DFT results

Compound & Symmetry & Theory & Bulk modulus [GPa] \\
\hline
In3 Pt4 Sr2 & Cmce, #64 & r²SCAN & 99 \\
BeP2 & C2/c & r2SCAN+rVV10 & 97 \\